## La2YAl3O9 (Cmmm, No. 65), +3.6% (001) biaxial strain, out-of-plane dimension fixed
HSE06@PBE results
calculated lowest direct band-gap energy E_dir: 4.937 eV

## SiC3 (P-4m2)
PET-OMat-S (machine-learned potential) results
single-crystal elastic constant C44: 275.7 GPa
isotropic Poisson ratio (VRH): 0.145
hardness (Vickers, empirical estimate): 36.98 GPa
longitudinal acoustic velocity (polycrystalline average): 13.40 km s⁻¹
polycrystalline shear wave velocity: 8.633 km s⁻¹
Debye temperature from elastic constants: 1405 K

## Ga2AlAs2P (I-4m2, No. 119)
DFT-PBE results
atomic volume: 22.7 Å^3/atom

## Ti2Nb3N5 (C2/m, No. 12)
DFT-PBEsol results
E_form: -1.52 eV atom⁻¹

## CsBa2AsBr2 (P-6m2, No. 187)
DFT-PBE results
remark: without LO-TO splitting
highest phonon wavenumber at q = 0 (without LO–TO splitting): 152 cm⁻¹

## copper manganese antimonide (F-43m, No. 216)
DFT-PBEsol results
remark: not the ground state
average DOS within approximately ±0.2 eV of the Fermi level: 0.491 states/eV per atom
Fermi velocity averaged over the Fermi surface: 5.618 10⁵ m/s
spin polarisation of the electronic states near the Fermi level: -32.69 %
highest spin magnetic moment among all atomic sites: 3.795 Bohr magnetons
lab value: ordered moment 3.9 μB (cubic, for Mn, 4.2 K)

## SnNiPF (P4/mmm, No. 123), at 4 GPa
DFT-PBE results
lattice parameter a: 3.831 Å
unit-cell parameter c: 4.462 Å
theoretical density: 5.767 g cm⁻³
avg. NN distance r_NN: 2.231 Å
shortest Sn–neighbor distance in the first coordination shell: 2.231 Å
distance from tin to the furthest atom in its first coordination sphere: 2.231 Å

## HfNbC2 (R-3m, No. 166)
DFT-PBE results
E_form: -0.83 eV atom⁻¹

## PbSi2C3 (I-4m2, No. 119)
DFT (LDA) results
wavenumber of the lowest-lying optical phonon at the Brillouin zone centre (negative if imaginary): 165.8 cm⁻¹

## BaCuTiO4 (I4mm, No. 107), at 8 GPa
DFT-PBEsol results
atomic volume: 11.9 Å^3/atom

## FeB-type YNi (Pnma)
SCAN results
average DOS within approximately ±0.2 eV of the Fermi level: 0.692 states/eV per atom

## InAlGa2S6 (Cm)
DFT (LDA) results
effective mass of electrons: 0.18 m₀